NH4NO3 (P-421m): theory against experiment

Density: calculated: r²SCAN+rVV10 1.82 g/cm³ | experiment: 1.666 g/cm³ (δ, rhombohedral or tetragonal, phase stable 84.2-125.2 C, measurement temperature uncertain)
Formation energy: calculated: r²SCAN+rVV10 -0.566 eV/atom | experiment: -363 kJ/mol, or -0.418 eV/atom (formation enthalpy, II, 291 K)